crystal & space group & system & functional & remark & result \\
\hline
Si-doped orthorhombic Pbcn Hf$_{0.5}$Zr$_{0.5}$O$_{2}$ with 12.5% of cation sites doped & - & stress-free, Hf$_{14}$Zr$_{14}$Si$_{4}$O$_{64}$ SQS supercell, one configuration & GGA-PBEsol & not checked against measurements & shortest lattice parameter of the pseudocubic cell 4.911 Å; intermediate edge length of the pseudocubic cell 5.065 Å; pseudocubic long-axis length 5.314 Å \\
nitrogen substituting for oxygen in amorphous indium gallium zinc oxide (In:Ga:Zn = 4:1:1) & - & host O site with Ga/Zn/In/In neighbours originally at 1.98/2.05/2.11/2.21 Å, E$_{F}$ at CB minimum, w.r.t. ½N$_{2}$ and ½O$_{2}$ & HSE & a learned potential made the glass; not checked against measurements, and a related check on crystals missed; one site in one model; may include the glass's own relaxation & formation energy of the defect in the -1 charge state 3.99 eV \\
HfMoSi & #62 & r2SCAN-optimized geometry with lattice parameters b < a < c & HSE06 + Boltzmann transport with a constant mean free path & the same calculation in r2SCAN missed its lab check; a component's sign depends on the scattering that is assumed & ordinary R$_{H}$ (B ∥ a, B → 0, 295 K) 3.26 ×10⁻¹⁰ m³/C; low-field Hall coefficient R$_{0}$ for H ∥ b at T = 295 K -4.49 ×10⁻¹⁰ m³/C; ordinary weak-field Hall coefficient at 295 K with the field along the c axis (negative for electron-like carriers) 7.12 ×10⁻¹⁰ m³/C; 295 K ordinary Hall coeff. (low field, avg. over directions, − for electrons, + for holes) 1.97 ×10⁻¹⁰ m³/C \\
CH$_{3}$O on Al/Rh-terminated RhAl(110) & - & - & rev-vdW-DF2 & - & shortest adsorbate-to-substrate O–Al bond distance 1.97 Å; shortest adsorbate-to-substrate O–Rh bond distance 2.31 Å; C–H bond length in the adsorbate 1.10 Å; C–O bond length in the adsorbate 1.45 Å \\